DFT results

r2SCAN+U+rVV10 predicts that monoclinic Ni1 O6 Se2 Tl2 (space group No. 12) has an electron occupation of the 4p subshell per selenium atom of 2.1, a normalized first moment of the occupied Se 4p projected density of states about the VBM of -5.32 eV, an electron occupation of the 2p subshell per oxygen atom of 4.9 and a normalized first moment of the occupied O 2p projected density of states about the VBM of -3.22 eV.